First-principles data

Q: What does OFR2 give for galena (lead sulfide) in #225?
A: The formation energy is -0.62 eV per atom.
In the lab, it shows a formation enthalpy of -100.4 kJ/mol, or -0.5203 eV/atom (298 K).

Task: estimate the r2SCAN-L result for marcasite-type OsAs2.
Answer: formation energy -0.21 eV per atom

Task: estimate the r2SCAN meta-GGA result for yttrium chloride in #12.
Answer: formation energy -2.63 eV per atom
As measured, it has a formation enthalpy of -1000 kJ/mol (single crystal, 298 K).

Q: What does HSEsol give for rhombohedral cesium germanium chloride?
A: The volume is 31.2 Å³ per atom.